First-principles data

crystal; symmetry; functional; density [g/cm³]; mean distance to the nearest neighbour [Å]; lattice constant a [Å]; lattice constant b [Å]; lattice constant c [Å]; mean distance from the Ag site to its 2 nearest neighbours [Å]; experimental value
CsAgO; #63; DFT-PBEsol; 4.874; 2.339; 5.711; 11.11; 5.514; 2.035; CsAgO (KAgO type, I-4): density 5.26 g/cm³ (X-ray density)